Calculated properties

formula, space group, method, remark, formation energy from the elements [eV per atom]
rhombohedral Pd3TeS2, "R32, rhombohedral", MS-PBEl, doubtful: it includes the strain energy of another functional's geometry, -0.15
Sr2AlTe4, P21/m, HSE06, doubtful: it includes the strain energy of another functional's geometry, -1.27